GGA-PBEsol predicts that a neutral vacant Ru site in RuCuAl4 [R-3m] (24-atom supercell, elemental reference states) has a defect formation energy of 1.54 eV.